Simulation summary

purple plague (Al₂Au) (Fm-3m), substitutional Sn on the Au site, doped with 5% tin by r2SCAN+D3(BJ)-ATM => density of states within about 0.4 eV of the Fermi level 0.270 states/eV per atom
weberite-type Ag₂Te₂O₇ by DFT-LDA => density of states within about 0.4 eV of the Fermi level 0.337 states/eV per atom
InAg₂Au₃ (P-6m2), neutral antisite In on the Ag sublattice, cell size N_atoms = 24 by r2SCAN+SOC => density of states within about 0.4 eV of the Fermi level 0.280 states/eV per atom
D022 InPd₃, substitutional Al on the In site, 1/8 substitution by r2SCAN+SOC => density of states within about 0.4 eV of the Fermi level 0.485 states/eV per atom
ordered ZrPtSe₃.₅Te₀.₅ (P3m1), substitutional Sc on the Zr site (site 1 of 2), 1/6 substitution by rev-vdW-DF2 => density of states within about 0.4 eV of the Fermi level 0.199 states/eV per atom
PtRh₂Fe (P4/mmm), neutral antisite Rh on the Pt sublattice, cell size N_atoms = 32 by BEEF-vdW => density of states within about 0.4 eV of the Fermi level 0.972 states/eV per atom, spin polarisation near the Fermi level 3.25 %, net spin moment of the cell 32 μB, largest spin moment on one atom 3.110 μB
SnZr₆Mg (P-6m2), neutral missing Zr atom (site 1 of 2), cell size N_atoms = 24 by HSE06 hybrid DFT => density of states within about 0.4 eV of the Fermi level 0.725 states/eV per atom
Ti₅Si₃ (I4/mcm) by HSE03 => density of states within about 0.4 eV of the Fermi level 0.843 states/eV per atom
Sn₃Pt₂ (P6₃/mmc) by LDA (VWN) => density of states within about 0.4 eV of the Fermi level 0.344 states/eV per atom
Ti₆N₂O (P-31m) by HSE12 => density of states within about 0.4 eV of the Fermi level 0.360 states/eV per atom
Ti₃C₂Si (P6₃/mmc), substitutional Zn on the Ti site (6-fold site), 1/24 substitution by HSE12s => density of states within about 0.4 eV of the Fermi level 0.233 states/eV per atom
AgCuIn4 (P4/mmm) by HSE06 hybrid DFT => density of states within about 0.4 eV of the Fermi level 0.318 states/eV per atom